Calculated properties

N dangling bond backed by two Si and one Ga, with the N replaced by O, near the Si₃N₄/polar GaN interfaces, 1.4 Å inside the a-Si₃N₄ layer, measured from interface 1 with the Ga-face (0001) of GaN
functional: DFT-HSE06
remark: one site in one model; the defect moves or rebonds away from this site
total spin magnetization in charge state 0: 0.00 μ_B
nearest-neighbour distance of the O atom (O–Si), q = 0: 1.630 Å
intrinsic atomic orbital (IAO) partial charge of O in charge state 0: -0.87 e

baddeleyite-type HfO₂, fluorine-titanium pair (F_{O}–Ti_{Hf}), charge 0, spin 1/2, on the O site with 3 Hf at a mean 2.08 Å, about C1 symmetry, nucleus: Hf with 7 O at 2.06 to 2.26 Å, 3.33 Å from the atom with the most spin
functional: PBEsol on HSE06 geometries
remark: hardly checked against measurements for such a metal; the isotropic part lacks core polarization
A_iso(¹⁷⁷Hf): 13.1 MHz
dipolar ¹⁷⁷Hf hyperfine coupling constant T (A∥ = a_iso + 2T): 0.24 MHz

reaction CH* → C* + H* on Al/Cu-terminated θ-CuAl2(101)
functional: r2SCAN+rVV10//rev-vdW-DF2
remark: not checked against measurements; the surface itself rearranges
reaction energy at infinite separation of the adsorbed species: 0.26 eV

O interstitial near the amorphous HfO₂/amorphous InGaZnO₄ interface, interface 1, depth 3.8 Å (a-HfO₂), coordinated by 3 Hf at charge +2 and by 1 Ga, 2 Hf, 1 In at charge -2
functional: DFT-HSE06
remark: one site in one model; the defect moves or rebonds away from this site; its depth differs with its charge; this method missed its lab check
effective U for charge state -1: -1.88 eV

Ni at the coincidence interface of Rh(111) with N-terminated wurtzite AlN(000-1), substituting on the most compressed Rh site, one solute atom per 0.75 nm², matched at 4:3 surface cells, rotated by 30°, AlN strained by -0.1% and -0.1%
functional: DFT-r2SCAN
remark: not checked against measurements; an idealized interface, with no sites tried inside the AlN
E_seg relative to a substitutional site in bulk Rh (negative if bound): -0.21 eV

amorphous InGaZnO4 with 6.9 OH per nm², band of the O-H stretch of OH bonded to two Zn (one mode per cell) at the reacting site before the step O-H* + MoO2Cl2 → O-MoO2Cl* + HCl, 1.2 nm² cell
functional: DFT-PBEsol
remark: one small patch, and a learned potential made the glass
average bond length for the stretching mode: 0.976 Å

GaP, magnesium-vacancy pair (Mg_{Ga}–Va_{P}), charge -1, spin 1/2, about Cs symmetry, nucleus: P with 4 Ga at 2.35 to 2.38 Å, 5.85 Å from the atom with the most spin, mean of 2 alike
functional: DD-PBE0 on HSE06 geometries
local spin population from Voronoi analysis: 0.034 electrons

HfN (space group Fm-3m), Os migration by the vacancy mechanism, on N's site, paired with a vacancy of N
functional: DFT-r2SCAN
remark: this method missed its lab check
activation energy for diffusion with a frozen-in vacancy concentration: 3.12 eV

AlH(CH₃)Cl on the mixed aluminum/ruthenium-terminated RuAl (110) surface
functional: detailed balance with unit sticking on RPBE//rev-vdW-DF2
remark: the same calculation in rev-vdW-DF2 missed its lab check on binding energies
log10 of the desorption rate constant in s⁻¹ at 200 °C: -4.6
log10 of the desorption rate constant in s⁻¹ at 300 °C: -0.9
log10 of the desorption rate constant in s⁻¹ at 400 °C: 1.7

gas-phase ligand exchange between SiH₂(CH₂CH₃)(N(CH₃)₂) and Zn(C₂H₅)₂ to give SiH(CH₂CH₃)₂(N(CH₃)₂) and ZnH(C₂H₅)
functional: ωB97X-D3(BJ)
entropy change from separated reactants to the transition state on the singlet potential energy surface at 298 K and 1 bar: -212.3 J/(mol K)
change in zero-point energy on going from the free reactants to the singlet transition state: 4.8 kJ/mol

clean (100) facet of the cubic polymorph of TaN (distorted structure), C atom (bonded to N and 3 C; one of 2 alike) of intact adsorbed SiH2(NHtBu)2, θ = 0.65 nm⁻²
functional: PBEsol ΔSCF on r2SCAN+rVV10 geometries
remark: not checked against measurements; the thin slab distorts; the surface is metastable, as it has a lower form; the slab is probably too thin, so it may be 0.4 eV off; the hole is probably overscreened in this small cell
core-level C 1s binding-energy shift (relative to C bonded to N and 3 C in gaseous SiH2(NHtBu)2, after adding the adsorbate-free surface's work function): -0.49 eV

second intermediate in the aqueous oxidation of the Si-Si bond of SiH3-SiH3 (a cluster model of silicon) by HO2⁻, no further explicit waters, etchant at 1 mol/L, multistep oxidation; at this point: adduct
functional: ωB97M-V/SMD//B3LYP-D4
WBI(Si–Si_leaving): 0.91
IAO partial charge of the central Si: 0.57 e
leaving-silicon IAO charge: 0.30 e
Si–O Wiberg index for the newly created bond: 0.38

4H-SiC (space group P6₃mc, no. 186), boron-chlorine pair (B_{Si}–Cl_{C}), 4H polytype, charge +2, on the Si site with 4 C at 1.88 to 1.89 Å and the C site with 4 Si at 1.88 to 1.90 Å, atom: C with 1 B at 1.64 Å and 3 Si at 1.90 to 1.93 Å, 1.6 Å from the defect
functional: PBEsol ΔSCF on r2SCAN geometries
remark: such values missed their lab check
C 1s BE shift referenced to the same crystallographic site in the pristine host: 0.82 eV
ΔE_B(C 1s) relative to the perfect-crystal C site average: 0.80 eV

amorphous In-Ga-Zn-O (In:Ga:Zn = 3:1:1), O atom (bonded to 3 In and 1 Zn at 2.07 to 2.21 Å), sample 7, generated by quenching, no defect introduced
functional: r2SCAN with semicore states
remark: such values missed their lab check; a learned potential made the glass
electric quadrupole coupling constant C_Q of the O-17 nucleus: -3.19 MHz

amorphous In-Ga-Zn-O (In:Ga:Zn = 2:1:2), 12 O atoms (those within 4 Å of the defect) at an O vacancy (charge +2; the missing O was bonded to 1 In, 1 Ga and 1 Zn; nearest metals Zn at 2.7 Å, Zn at 2.7 Å, Ga at 2.8 Å, In at 3.1 Å and Ga at 3.6 Å)
functional: DFT-r2SCAN
remark: not checked against measurements; a learned potential made the glass; includes a lasting rearrangement of the glass; without the cell's charged background, about 0.2 eV higher per unit of positive charge
site-averaged initial-state O 1s CLBE shift relative to the same sites without the defect: 0.07 eV

α-Al₂O₃ (space group R-3c, no. 167), magnesium-copper pair (Mg_{Al}–Cuᵢ), lowest formation energy configuration for each q
functional: DFT-HSE06
remark: not checked against measurements
trap level E_t − E_v (1+/0): 3.31 eV
pressure coefficient of ε(+1/0) − E_V: -1 meV/GPa
d[E_C − ε(+1/0)]/dP: 52 meV/GPa